[isotropic Eliashberg theory in r²SCAN] Zn5Ba in No. 191, spin-orbit: if heavy: superconducting transition temperature from isotropic Eliashberg theory = 2.9 K
[r²SCAN+U] WVO4 in No. 7: calculated E_g (direct) = 1.12 eV
[r²SCANh] SrZnC2N4 in No. 68: high-frequency dielectric constant = 3.61, lowest zone-centre optical mode frequency = 75 cm-1, frequency of the highest optical mode at the Γ point (LO–TO splitting included) = 2261 cm-1
[hybrid DFT (HSE06)] CdCaS2 in No. 156: calculated E_g (direct) = 2.61 eV
[r²SCAN+D4] AlSiSe in No. 166: B_0 = 36 GPa
[DFT (r2SCAN)] SnPb2GeTe4 in No. 8, temperature: 300: c-axis lattice thermal conductivity at 300 K from the Boltzmann transport equation with r2SCAN = 0.72 W m⁻¹ K⁻¹
[DFT (r2SCAN)] kesterite-type ZnCu2GeSe4: E_form = -0.44 eV/atom
[ensemble Monte Carlo (on r²SCAN's valleys corrected by HSE06)] ZnMgS2 in No. 115, bands: hse06, direction: fastest, kelvin: 300, field: 100, length: 50: peak electron drift velocity = 1.83 10⁷ cm/s, electric field to reach 90% of the maximum electron drift velocity = 89 kV/cm, electric field at peak electron drift velocity = 120 kV/cm, relative decrease in electron velocity between the peak-velocity field and twice that field = 25 %, electron drift velocity v_d at E = 100 kV/cm = 1.76 10⁷ cm/s, ensemble-averaged electron energy at a field strength of 100 kV/cm = 0.200 eV
[r²SCAN+rVV10] NdCsO2 in No. 194: B_0 = 80 GPa
[r²SCAN+rVV10 with independent particles and HSE06's gap] Mo16S31 in R3m, gap: HSE06, wavelength: 589, thickness: 500: polarization-dependent absorption edge shift = 0.58 eV, optical absorption coefficient α at 589 nm = 4.43 per μm, theoretical maximum solar cell efficiency for a film 500 nm thick = 27.2 %, high-frequency dielectric constant ε_∞ in the independent-particle approximation = 12.26
[r²SCAN+rVV10] KBaBi in P63/mmc: E_form = -0.94 eV/atom
[DFT (r2SCAN)] TaCoSmNaO6 in No. 31: mass per unit volume = 7.61 g/cm3, energy above the lowest-energy combination of other phases = 49 meV atom⁻¹
[DFT (r2SCAN)] Nb3GdO6 in No. 182 (remark: the magnetic order is undecided): total magnetic moment per atom = 0.70 μB per atom
[r²SCAN with independent particles and HSEsol's gap, at long wavelengths] Ge15Si3Se28S8 in No. 16, gap: own, wavelength: 589, thickness: 500: independent-particle refractive index in the long-wavelength limit = 2.04, Δn(ω→0) in the IPA = 0.134
[G0W0@r²SCAN] Sn3Ti3Sc2 in No. 193, start: r²SCAN: inelastic lifetime τ of 2 eV electrons in the G0W0 approximation = 2.6 fs, hot-electron inelastic mean free path at 2 eV calculated with G0W0 = 0.3 nm, G0W0 hole lifetime at 2 eV = 4.7 fs, hole λ_inel (2 eV, G₀W₀) = 1.0 nm, hot-electron inelastic mean free path at 5 eV calculated with G0W0 = 0.3 nm
[DFT-LDA] Ba3P in C2/m, (011) surface (remark: perhaps lowered by a distortion): E_surf = 0.36 J m⁻²
[DFT (r2SCAN)] IrSn3F3 in No. 167: total magnetic moment per atom = 0.00 μB per atom
[DFT (r2SCAN)] CoZr2 in No. 140: mass per unit volume = 7.18 g/cm3, energy above the lowest-energy combination of other phases = 46 meV atom⁻¹, cohesive energy per atom = 5.54 eV/atom, density of states at the Fermi energy = 0.85 per eV per atom
[DFT (r2SCAN)] ReMo2WK2O12 in No. 166: V/N = 12.7 Å^3/atom
[hybrid DFT (HSE06)] MgThAsN in No. 129: calculated bandgap = 1.64 eV
[r²SCAN, of the electrons alone, at long wavelengths] V2O5 in No. 139: n = 2.896, birefringence δ = 0.435 [expt.: V2O5 (Pmmn): refractive index = 2.42]
[PBEsol, with the gap widened to HSE06's] AlInTe2 in No. 186, carriers: holes: electronic dielectric constant with a scissor shift to the HSE06 band gap = 7.5, static dielectric constant with the band gap corrected to the HSE06 value = 9.2
[the Bethe-Salpeter equation (on r²SCAN's bands)] Te3SeO8 in P-1: Bethe-Salpeter binding energy E_b of the first singlet exciton = 0.454 eV, singlet–triplet exchange splitting of the lowest exciton = 230.3 meV, f_osc (first bright exciton, optimal polarization) = 2.1 per nm³, total oscillator strength of the lowest bright exciton = 0.70 per nm³, splitting between the lowest singlet and the first non-dark singlet = 0.000 meV, E(first bright exciton) − E(S_1) = 0.000 meV
[r²SCAN+rVV10] InAgY2Te4 in No. 160: B_0 = 40 GPa
[DFT (r2SCAN)] Sn3Ir2La4Ge2 in No. 12, (20-1) surface plane: workfunction = 2.68 eV
[hybrid DFT (HSE06)] Tl2PtSe2 in Pbam: calculated bandgap = 0.31 eV
[DFT (r2SCAN)] Ti2Bi2O7 in No. 144, (01-14) surface plane: E_surf = 0.70 J m⁻²
[DFT (r2SCAN)] SnMgBi2S5 in No. 156: total magnetic moment per atom = 0.00 μB per atom
[r²SCAN+rVV10] Ti3GeO8 in No. 115, (112) surface plane: E_surf = 1.19 J m⁻²
[r²SCAN+rVV10] HgCdSe2 in P-4m2: V/N = 28.7 Å^3/atom
[DFT (r2SCAN)] TlIn2S4 in Fd-3m: r.m.s. velocity on the Fermi surface = 4.64 10⁵ m/s, plasma frequency along the a axis = 2.54 eV, ω_p,b = 2.54 eV, plasma energy along the c direction = 2.54 eV
[r²SCAN+U] MgZnNi3O8 in R-3m: mass per unit volume = 4.78 g/cm3, energy above the lowest-energy combination of other phases = 90 meV atom⁻¹